Computed values

Compound & Space group & Case & Theory & Bulk modulus B0 [GPa] \\
\hline
LaZr2Pb & Cmcm & cell parameters taken from LaZr2Sn & PBEsol & 70 \\
Cr4Zn2CAs & P-3m1 & - & PET-OMat-S (machine-learned potential) & 178 \\
MoC & P-6m2 & cell parameters taken from VC & PBEsol & 594 \\
antifluorite Rb2O & Fm-3m & - & PBEsol & 27 \\
FeNi6Cu & P4/mmm & - & LDA & 243 \\
Cd5ZnS2Te4 & P3m1 & - & SOGGA & 49 \\
Ta2Cd & Fmmm & - & PET-MAD-S 1.6 (machine-learned potential) & 146 \\
TaNi7 & P-6m2 & - & HSE06 & 223 \\
Cr4Mn3Ru & Pmmm & - & MACE-MPA-0 (machine-learned potential) & 98 \\
Ba3Mg2Cu2As4 & P-3m1 & - & r²SCAN & 54 \\
Co3Ti2Si & P-3m1 & - & PET-OMat-S (machine-learned potential) & 181 \\
Sr3NiO & Pm-3m & - & PET-OMat-S (machine-learned potential) & 34 \\
Ba2MgAs2 & Ibam & - & PET-OMAD-S (machine-learned potential) & 37 \\
CaLiSeF & P4/nmm & - & WC & 54 \\
C14H8S2 & P21/c & - & PET-OMAD-S+D3(BJ) (machine-learned potential) & 12 \\
Zn6SSe2Te3 & Pm & - & Stillinger-Weber (force field) & 79 \\